Calculated properties

revPBE gives cubic perovskite SrTaO3 [Pm-3m] a density of states within about 0.4 eV of the Fermi level of 0.236 states/eV per atom.